DFT results

HSE06 predicts that a (0 0 1) slab of Pb3SnTe4 (P4/mmm, #123) (outermost layer PbTe, subsurface PbTe and SnTe, from the bulk band edges) has a conduction band minimum below the vacuum level of 3.67 eV.

r2SCAN gives a (1 0 1) slab of CoIn5La (P4/mmm, #123) (outermost layer La, subsurface In) a work function of 2.70 eV.

r²SCAN with HSE06 band edges predicts that F replacing S in MgAl2S4 (magnesium thioaluminate) (Pnma, #62) (8d site (0.16, 0.5, 0.24), growth conditions most favorable to the defect) has a defect formation energy at mid-gap of 0.45 eV.

r²SCAN with HSE06 band edges predicts that F replacing O in AgInW2O8 (silver indium tungstate) (P2/c, #13) (4g (0.37, 0.4, 0.45)) (remark: further charges may be stable) has a FWHM at room temperature of the luminescence from hole capture by a centre of charge 0 of 0.57 eV.